| compound | symmetry | case | functional | remark | result |
|---|---|---|---|---|---|
| tetragonal In2TeS | P4/mmm | - | AM05 | - | mean atomic volume 26.3 Å^3/atom |
| orthorhombic aluminum tetraoxycarbide (Al4CO4) | Cmc2_1 | applied [010]–[100] shear of +6.75% | MGGAC | doubtful | direction-averaged hole mass m_h (harmonic mean) 5.112 m_0 |